{"formula": "MgTi2W", "sg": "P4/mmm", "xc": "HISS", "lowest q = 0 optical phonon frequency ν_opt (minus sign if imaginary) [1/cm]": 148.8}
{"formula": "VNi", "sg": "Cmmm", "xc": "DFT-HSE06", "remark": "doubtful: it relaxed to a cell whose proportions differ from the given one's by over 8%", "lowest q = 0 optical phonon frequency ν_opt (minus sign if imaginary) [1/cm]": -113.3}